non-crystalline AlOF, reaction Al* + 3 F* → Al vacancy + AlF3(g) at a top Al atom (originally bonded to 4 F and 2 O), 1.39 nm² cell of a rebuilt version of the surface; RPBE//r²SCAN+rVV10 (remark: not checked against measurements; one site of one small amorphous model); desorption energy of the etching product 3.04 eV
(01-12) surface of InF3, reaction In(py)* + 3 F* → In vacancy + InF3(py)(g) (py = pyridine) at a top In atom (originally bonded to 6 F), lateral cell area of 1.17 nm²; rev-vdW-DF2//r²SCAN+rVV10 (remark: not checked against measurements); desorption energy of the etching product 3.89 eV
GaF3(01-12) at its fivefold site, reaction Ga(CH3)2* + F* → Ga vacancy + GaF(CH3)2(g) at a top Ga atom (originally bonded to 5 F), lateral cell area of 2.01 nm²; rev-vdW-DF2//r²SCAN+rVV10 (remark: not checked against measurements; a state may be metastable); desorption energy of the etching product 2.29 eV
fluorinated alpha-Al2O3(0001), 15.3 F/nm², reaction Al(dmae)2* + F* → Al vacancy + AlF(dmae)2(g) (dmae = 2-dimethylaminoethoxide) at a top Al atom (originally bonded to 3 O and 3 F), lateral cell area of 1.37 nm²; HSE06-D3(BJ)//r²SCAN+rVV10 (remark: not checked against measurements; a state may be metastable); desorption energy of the etching product 3.23 eV
F-terminated bixbyite In2O3(111) (3.4 F nm⁻²), reaction In(Me2amd)* + 2 F* → In vacancy + InF2(Me2amd)(g) (Me2amd = N,N'-dimethylacetamidinate) at a top In atom (originally bonded to 3 O and 3 F), lateral cell area of 1.78 nm²; HSE06-D3(BJ)//r²SCAN+rVV10 (remark: not checked against measurements; a state may be metastable); desorption energy of the etching product 5.38 eV
(001) surface of SnF4, reaction SnH* + 3 F* → Sn vacancy + SnHF3(g) at a top Sn atom (originally bonded to 6 F), lateral cell area of 1.65 nm²; rev-vdW-DF2//r²SCAN+rVV10 (remark: not checked against measurements; a state may be metastable); desorption energy of the etching product 3.27 eV
ZrF4(-111) in the β phase, reaction ZrBr* + 3 F* → Zr vacancy + ZrF3Br(g) at a top Zr atom (originally bonded to 6 F), lateral cell area of 1.80 nm²; ωB97M-V//r²SCAN+rVV10 (remark: not checked against measurements); desorption energy of the etching product 2.65 eV
ZrF4(100) in the β phase, reaction Zr(CH3)3* + F* → Zr vacancy + ZrF(CH3)3(g) at a top Zr atom (originally bonded to 6 F), lateral cell area of 1.54 nm²; rev-vdW-DF2//r²SCAN+rVV10 (remark: not checked against measurements); desorption energy of the etching product 1.88 eV
non-crystalline AlF3, reaction Al(C2H5)3* → Al vacancy + Al(C2H5)3(g) at a top Al atom (originally bonded to 5 F), lateral cell area of 1.39 nm²; RPBE//r²SCAN+rVV10 (remark: not checked against measurements; a state may be metastable; one site of one small amorphous model); desorption energy of the etching product -0.03 eV
F-terminated m-ZrO2(-111) (18.0 F nm⁻²), reaction Zr(NMe2)4* → Zr vacancy + Zr(NMe2)4(g) at a top Zr atom (originally bonded to already come out onto the surface, 6.4 Å from its site, and has 6 F), 1.33 nm² cell of a rebuilt version of the surface; rev-vdW-DF2//r²SCAN+rVV10 (remark: not checked against measurements; a state may be metastable; includes a rearrangement of the surface; the surface has many rebuilt forms, and lower ones may exist; the surface is metastable, as it has a lower form); desorption energy of the etching product 2.74 eV
non-crystalline HfF4, reaction HfBr* + 3 F* → Hf vacancy + HfF3Br(g) at a top Hf atom (originally bonded to 6 F), lateral cell area of 1.39 nm²; r²SCAN+rVV10 (remark: not checked against measurements; one site of one small amorphous model); desorption energy of the etching product 3.00 eV
Mo(110) (one adatom), reaction Mo(HCOO)2* → Mo(HCOO)2(g) at the added Mo atom (originally bonded to 4 Mo), lateral cell area of 1.75 nm²; rev-vdW-DF2//r²SCAN+rVV10 (remark: not checked against measurements; a state may be metastable); desorption energy of the etching product 6.42 eV
amorphous HfO2 (6.7 F nm⁻²), reaction HfI4* → Hf vacancy + HfI4(g) at a top Hf atom (originally bonded to 5 F and 1 O), lateral cell area of 1.19 nm²; rev-vdW-DF2//r²SCAN+rVV10 (remark: not checked against measurements; a state may be metastable; one patch of a glass that a learned potential made; the surface is metastable, as it has a lower form); desorption energy of the etching product 3.23 eV
(0001) surface of LaF3, reaction La(dmae)* + 2 F* → La vacancy + LaF2(dmae)(g) (dmae = 2-dimethylaminoethoxide) at a top La atom (originally bonded to 9 F), lateral cell area of 1.33 nm²; ωB97M-V//r²SCAN+rVV10 (remark: not checked against measurements); desorption energy of the etching product 6.82 eV
NiCl2(10-14), reaction Ni(acac)2* → Ni vacancy + Ni(acac)2(g) at a top Ni atom (originally bonded to 5 Cl), 1.44 nm² cell; HSE06-D3(BJ)//r²SCAN+rVV10 (remark: not checked against measurements; another spin state is close in energy); desorption energy of the etching product 2.38 eV
ScF3(100) at its fivefold site, reaction ScBr2* + F* → Sc vacancy + ScFBr2(g) at a top Sc atom (originally bonded to 5 F), lateral cell area of 1.62 nm²; RPBE//r²SCAN+rVV10 (remark: not checked against measurements; a state may be metastable; the vacancy's form may be peculiar to r2SCAN+rVV10); desorption energy of the etching product 3.96 eV
(111) surface of SrF2, reaction Sr(Me2amd)* + F* → Sr vacancy + SrF(Me2amd)(g) (Me2amd = N,N'-dimethylacetamidinate) at a top Sr atom (originally bonded to 7 F), lateral cell area of 1.29 nm²; rev-vdW-DF2//r²SCAN+rVV10 (remark: not checked against measurements); desorption energy of the etching product 5.20 eV
δ-phase ZnCl2(100), reaction Zn(py)* + 2 Cl* → Zn vacancy + ZnCl2(py)(g) (py = pyridine) at a top Zn atom (originally bonded to 4 Cl), lateral cell area of 1.82 nm²; HSE06-D3(BJ)//r²SCAN+rVV10 (remark: not checked against measurements); desorption energy of the etching product 2.33 eV
clean β-Ga2O3(010), reaction Ga(hfac)3* + 3 H* (on O) → Ga vacancy holding 3 H + Ga(hfac)3(g) at a top Ga atom (originally bonded to 3 O), lateral cell area of 1.37 nm²; RPBE//r²SCAN+rVV10 (remark: not checked against measurements; crowded by its periodic images; the surface is metastable, as it has a lower form); desorption energy of the etching product -1.02 eV
Cu(111) with an adatom, reaction CuCl(NH3)* → CuCl(NH3)(g) at the added Cu atom (originally bonded to 3 Cu), 1.37 nm² cell; RPBE//r²SCAN+rVV10 (remark: not checked against measurements; a state may be metastable); desorption energy of the etching product 0.64 eV
clean Cu2O(111) surface, reaction Cu(tfac)* + H* (on O) → Cu vacancy holding 1 H + Cu(tfac)(g) (tfac = trifluoroacetylacetonate) at a top Cu atom (originally bonded to 1 O), lateral cell area of 1.24 nm²; r²SCAN+rVV10 (remark: not checked against measurements; its electronic state is in doubt); desorption energy of the etching product 3.26 eV
CaF2(111), reaction Ca(acac)* + F* → Ca vacancy + CaF(acac)(g) at a top Ca atom (originally bonded to 7 F), 1.52 nm² cell; rev-vdW-DF2//r²SCAN+rVV10 (remark: not checked against measurements); desorption energy of the etching product 4.84 eV
(110) surface of ZnF2, reaction Zn(py)* + 2 F* → Zn vacancy + ZnF2(py)(g) (py = pyridine) at a top Zn atom (originally bonded to 5 F), lateral cell area of 1.65 nm²; r²SCAN+rVV10 (remark: not checked against measurements); desorption energy of the etching product 4.58 eV
AgCl(100), reaction Ag(SMe2)* + Cl* → Ag vacancy + AgCl(SMe2)(g) at a top Ag atom (originally bonded to 4 Cl), 1.81 nm² cell; r²SCAN+rVV10 (remark: not checked against measurements; the whole slab distorted, so it may not be the real surface); desorption energy of the etching product 2.44 eV